- K2CsI2Br (No. 65): DFT-LDA (remark: doubtful: it includes the strain energy of another functional's geometry) enthalpy of mixing ΔH_mix from the I4/mmm end members CsK2Br3 and CsK2I3 23.59 meV/atom